dissociation of adsorbed CH₃C into adsorbed CH₂C and H on Pt(111)
functional: rev-vdW-DF2
remark: this method missed its lab check
activation barrier from the adsorbed reactant: 1.11 eV

loss of one H atom from adsorbed N₂H₄ to the Ru(0001) surface, leaving NH₂NH* and H*, at a NH precoverage of 5.9 per nm², 1.02 nm² cell
functional: optB88-vdW//rev-vdW-DF2
remark: the same calculation in rev-vdW-DF2 missed its lab check on clean surfaces' barriers
activation barrier from the adsorbed reactant: 0.74 eV
reverse activation barrier from the separately adsorbed products: 1.25 eV
energy of the transition state less that on the clean surface, both relative to the gas: 0.28 eV